DFT results

Compound & Space group & measured & Functional & Enthalpy of formation [eV/atom] \\
\hline
ThBiRaCsO$_{6}$ & F$\bar{4}$3m & - & r2SCAN & -2.5 \\
RhSCl & P$\bar{3}$m1 & - & r²SCAN+rVV10 & -0.8 \\
TaZrScB$_{6}$ & P$\bar{6}$m2 & - & r2SCAN & -1.0 \\
PHCl$_{8}$ & Cm & - & r²SCAN+D4 & -0.7 \\
Rb$_{2}$O (rubidium(I) oxide) & Cmcm & Rb2O (Fm-3m): formation enthalpy -339 kJ/mol (298 K) & r2SCAN & -0.9 \\
RbLiAl2Se4 & Cc & - & HSEsol & -1.2 \\
AlKTe$_{2}$ & C2/c & - & r2SCAN & -0.9 \\
RhSc$_{3}$C$_{4}$ & Immm & - & r2SCAN & -0.6 \\